DFT results

amorphous Si93Sr7 oxynitride with 67% N by r2SCAN+rVV10 (remark: a learned potential made the glass) => Cahill–Pohl κ_min at 300 K 1.4 W/(m K), glass-limit thermal conductivity from Cahill's formula for T ≫ ΘD 2.0 W/(m K), longitudinal sound velocity 8.53 km s⁻¹, shear wave velocity 4.89 km s⁻¹
amorphous Zr32Ge5Te63 oxide by r2SCAN+rVV10 (remark: a learned potential made the glass) => Cahill–Pohl κ_min at 300 K 0.66 W/(m K), glass-limit thermal conductivity from Cahill's formula for T ≫ ΘD 0.70 W/(m K), longitudinal sound velocity 3.67 km s⁻¹, shear wave velocity 2.05 km s⁻¹